{"compound": "otherwise H-covered 4H-SiC(000-1)", "system": "reaction SiH3* + H* → SiH2* + H2(g) (elimination from an adsorbed fragment; the group's H leaves with the other site's H) at two neighbouring top atoms (C-SiH3 and C-H), 0.98 nm² cell", "method": "transition-state theory on r2SCAN+rVV10", "remark": "not checked against measurements", "log₁₀ k at 1100 °C (barrier crossing, k in s⁻¹)": -0.3, "log₁₀ k at 1350 °C (barrier crossing, k in s⁻¹)": 1.8, "log₁₀ k at 1600 °C (barrier crossing, k in s⁻¹)": 3.3}
{"compound": "[Hg(C2H3O2)(H2O)3]+ in water", "system": "roughly trigonal bipyramidal, singlet, ligand bound by 2 carboxyl O; ligand, in any protonation state: acetate", "method": "ωB97M-V/SMD//B3LYP-D4 with no outer waters", "lowest Wiberg bond index (WBI) among the Hg–carboxyl O bonds": 0.05, "largest mercury–carboxyl oxygen Wiberg bond order": 0.34, "minimum Hg–water Wiberg bond order": 0.11, "largest Hg–water Wiberg bond order": 0.15}
{"compound": "amorphous indium gallium zinc oxide with an atomic ratio of In:Ga:Zn = 3:2:1", "system": "Ga atom (neighbours O at 1.87, 1.91, 1.93 and 2.31 Å; H at 1.56 Å; nearest metal Ga at 2.97 Å; 1.56 Å from the defect) at interstitial H (charge -1; as H on metal; nearest metals Ga at 1.6 Å, In at 2.5 Å, In at 2.7 Å, Ga at 3.2 Å and Ga at 3.3 Å)", "method": "LAK ΔSCF on r2SCAN geometries", "remark": "not checked against measurements; a learned potential made the glass; usually not the lowest form at this charge; includes a lasting rearrangement of the glass; without the cell's charged background, about 0.2 eV higher per unit of positive charge", "Ga 2p chemical shift in binding energy, referenced to the average of all Ga sites in the defect-free film [eV]": -0.18}
{"compound": "Ti(0001)-supported Ta4 cluster", "system": "lowest form found, unreacted with the surface", "method": "RPBE", "remark": "the same calculation in r2SCAN+rVV10 missed its lab check; the slab's magnetism may be an artefact", "binding energy per atom relative to isolated adatoms (positive = bound) [eV]": 1.02, "single-atom removal energy, referenced to an isolated adatom on the surface [eV]": 1.11, "ΔE per atom relative to bulk metal [eV]": 0.93, "per-atom atomisation energy of the adsorbed cluster into gas-phase atoms, leaving the clean slab [eV]": 6.54, "splitting energy into 2-atom + 2-atom adsorbed clusters [eV]": 2.21}
{"compound": "anatase cell of 8 TiO2 units in which lutetium replaces 2 of the titanium atoms and 1 oxygen atom is missing", "system": "lowest arrangement found, stress-free, space group P1", "method": "DD-PBE0 on r2SCAN+rVV10 geometries", "remark": "not checked against measurements; the anatase cell is probably only metastable; the anatase cell is partly reconstructed; 4f levels left out", "theoretical energy gap [eV]": 4.69}
{"compound": "tetragonal P42/nmc HfO2 with La and Ta substituting 6.25% and 6.25% of the cations, respectively", "system": "clamped to the polar phase's (001) plane at -2% biaxial strain, in its own lowest orientation, one quasi-random Hf28La2Ta2O64 cell", "method": "r2SCAN+rVV10", "remark": "the tetragonal cell is distorted, and is tetragonal only on average", "effective CN of O": 3.1, "mean bond distance of O to its bonded neighbours [Å]": 2.112}
{"compound": "the reaction Nb(CO)2* → Nb(CO)* + CO* on Si-terminated NbSi2(10-12)", "method": "optB88-vdW//rev-vdW-DF2", "remark": "the same calculation in rev-vdW-DF2 missed its lab check; the barrier may be too low, as DFT didn't follow the whole path", "energy barrier for the surface reaction from the adsorbed initial state [eV]": 0.64}
{"compound": "gallium zinc oxide (amorphous, 2 Ga per 1 Zn)", "system": "Zn atom (neighbours O at 1.95, 2.02, 2.06 and 2.08 Å; H at 1.74 Å; nearest metal Ga at 2.79 Å; 1.74 Å from the defect) at interstitial H (charge 0; as H on metal; nearest metals Zn at 1.7 Å, Zn at 1.8 Å, Zn at 2.1 Å, Ga at 3.3 Å and Ga at 3.5 Å)", "method": "LAK on r2SCAN geometries", "remark": "a learned potential made the glass; this form is never the stable one in HSE06", "integrated s spin density within the atom's PAW sphere [electrons]": -0.014, "p-orbital spin population in the atom's PAW sphere [electrons]": -0.006, "on-site d spin population (PAW sphere) [electrons]": 0.084}
{"compound": "the aqueous cleavage of the Si-Si bond of Si(OH)3-SiH3 (a cluster model of silicon) by HF", "system": "no further explicit waters, etchant at 1 mol/L, direct path with no adduct", "method": "DLPNO-CCSD(T)/CBS//B3LYP-D4 plus ωB97M-V/SMD solvation", "remark": "this method missed its lab check; the change with temperature is unreliable", "log10(k_Eyring/s⁻¹) per bond at 80 °C with 1 mol/L etchant": -14.3}
{"compound": "clean W(110)", "system": "reaction HfCp(NMe2)3 → C11H22HfN3* + H* (by C-H scission; HfCp(NMe2)3 = (cyclopentadienyl)tris(dimethylamido)hafnium) at a full inhibitor layer of methanethiol (bound by MeSH → CH3S* + ½ H2; 8.1 per nm²), less one molecule per cell,, 1.48 nm² cell", "method": "optB88-vdW//r2SCAN+rVV10", "remark": "not checked against measurements; an unconfirmed saddle; the reference layer relaxed to a lower form", "apparent activation energy relative to the separated reactants [eV]": 1.67, "activation energy from the adsorbed state [eV]": 2.54, "ΔE_TS, inhibited minus uninhibited surface, each at its best site [eV]": 4.19}
{"compound": "ZnO", "system": "(V_Zn + N_O) complex, charge -2, spin 1/2, about Cs symmetry, nucleus: O with 3 Zn at 1.88 Å, 3.64 Å from the atom with the most spin", "method": "DD-PBE0 on HSE06 geometries", "isotropic hyperfine parameter a for ¹⁷O [MHz]": -1.18, "anisotropic part b of the ¹⁷O hyperfine interaction (A∥ = a_iso + 2b) [MHz]": -0.84, "¹⁷O quadrupolar coupling constant C_Q [MHz]": 4.39, "∫(ρ↑ − ρ↓) dV over the atom's Voronoi cell [electrons]": 0.004}
{"compound": "amorphous In-Ga-Zn oxide (In:Ga:Zn = 1:1:4)", "system": "O atom (bonded to 4 Zn; 4.00 Å from the defect) at interstitial H (charge -1; as a hydroxyl; nearest metals Zn at 2.5 Å, In at 2.5 Å, Zn at 2.6 Å, Zn at 2.6 Å and In at 2.7 Å)", "method": "r²SCAN", "remark": "not checked against measurements; a learned potential made the glass; it may ionize in a larger cell; metals trap two of the electrons, and in HSE06 such forms are almost never as stable as charge +1; includes a lasting rearrangement of the glass; without the cell's charged background, about 0.2 eV higher per unit of positive charge; with the core hole its sign may differ", "initial-state oxygen 1s core-electron binding energy minus its mean value in the film without defects [eV]": -0.28, "initial-state O 1s core-level binding energy shift relative to the same atom in the defect-free structure [eV]": 0.22}